[PET-OMat-S (machine-learned potential)] Sc8Si3C3 (space group C2, No. 5): GH = 47.27 GPa, modulus of elasticity (Hill average) = 117.5 GPa, highest Γ-point phonon frequency of the simulation cell = 559.5 cm^-1, νH = 0.243, isotropic aggregate VP = 6.513 km s⁻¹, polycrystalline shear wave velocity = 3.796 km s⁻¹
[GAM] HfCoNiSi2 (space group I-4m2, No. 119): minimum optical phonon frequency ω_min at the Γ point (imaginary modes negative) = 180.3 cm^-1
[DFT (PBEsol)] Na2CuPS4 (space group I-4, No. 82) (remark: without LO-TO splitting): ω_max(Γ) = 508 cm^-1
[r2SCAN+rVV10] Mn2FeGe (space group F-43m, No. 216): total magnetic moment per atom = 2.02 Bohr magnetons per atom
[PET-OMat-S (machine-learned potential)] CoPd7 (space group Fm-3m, No. 225): minimum optical phonon frequency ω_min at the Γ point (imaginary modes negative) = 65.76 cm^-1
[HSE06 hybrid DFT] CuAl3As2Se2 (space group P-4m2, No. 115): cell volume per atom = 22.4 Å3/atom
[r2SCAN meta-GGA] Cd2Zn3S3Se2 (space group R3m): minimum optical phonon frequency ω_min at the Γ point (imaginary modes negative) = 28.97 cm^-1
[WC] RbScSe2 (space group R-3m): CBM effective mass = 0.61 m0
[HSEsol] orthorhombic NiGe, -2% uniaxial strain along [001]: calculated VBM–CBM gap = 0.00 eV
[DFT (PBEsol)] Ge7SSe5Te (space group R3m, No. 160): incompressibility = 49 GPa
[HSE06 hybrid DFT] Ta3Ru (space group Pm-3n): density of electronic states g(E) within roughly 0.2 eV on either side of the Fermi level = 0.549 states/eV per atom
[HISS+SOC] Ca2Ag3Sn (space group R-3m): calculated VBM–CBM gap = 0.00 eV
[r2SCAN+rVV10] ScZnIn (space group F-43m): cell volume per atom = 21.1 Å3/atom
[r2SCAN meta-GGA] K2AlGaTe4 (space group I-42m): formation energy = -0.90 eV/atom
[TM] HfCdNAs (space group R-3m, No. 166): density of electronic states g(E) within roughly 0.2 eV on either side of the Fermi level = 0.391 states/eV per atom
[SevenNet-0 (machine-learned potential)] Hf2V2C3 (space group I4/mmm, No. 139): cell volume per atom = 12.2 Å3/atom